DFT results

[PBEsol against the same mixture relaxed again] FeCoAu₂ [P4/mmm], compare: mixture: E(compound) − E(competing-phase mixture) in PBEsol = 219 meV atom⁻¹
[PBEsol against the same mixture relaxed again] Ba2CaRuSb3 [P1], compare: mixture: E(compound) − E(competing-phase mixture) in PBEsol = 72 meV atom⁻¹
[PBEsol against the same mixture relaxed again] Re₄OsC [Pmm2], compare: mixture: E(compound) − E(competing-phase mixture) in PBEsol = 23 meV atom⁻¹
[PBEsol against the same mixture relaxed again] Ti2B [I4/mcm], compare: mixture: E(compound) − E(competing-phase mixture) in PBEsol = 157 meV atom⁻¹
[PBEsol against the same mixture relaxed again] TaOs2 [I41/amd], compare: mixture: E(compound) − E(competing-phase mixture) in PBEsol = 14 meV atom⁻¹
[PBEsol against the same mixture relaxed again] Ir₂Zn₃Sn₅ [C2/c], compare: mixture: E(compound) − E(competing-phase mixture) in PBEsol = -21 meV atom⁻¹
[PBEsol against the same mixture relaxed again] YPt₄In [F-43m], compare: mixture: E(compound) − E(competing-phase mixture) in PBEsol = 19 meV atom⁻¹
[PBEsol against the same mixture relaxed again] ThNi₂Ir₃ [P6/mmm], compare: mixture: E(compound) − E(competing-phase mixture) in PBEsol = -25 meV atom⁻¹